Calculated properties

Crystal, Symmetry, Method, Remark, Result
Sr2CO6Se, Pm, HSE06, -, calculated band gap 5.8 eV
Mg3GaN3, R3m, r²SCAN, without LO-TO splitting, highest zone-center phonon frequency 703 cm⁻¹
HgAg2F4, I-42d, "a learned potential, harmonic, on a structure that the potential relaxed and DFT didn't", -, "lowest optical phonon at Γ (negative if imaginary) by a learned potential 35 cm⁻¹; highest phonon at Γ without the LO shift by a learned potential 402 cm⁻¹; lowest phonon among the waves that double the cell (negative if imaginary) by a learned potential 16 cm⁻¹; most imaginary phonon (negative, or 0 if there is none) by a learned potential -25 cm⁻¹; top of the phonon spectrum by a learned potential 403 cm⁻¹"
Li6BAs3, R-3c, r²SCAN+D4, -, distance from the holes' edge to the other spin's 0.00 eV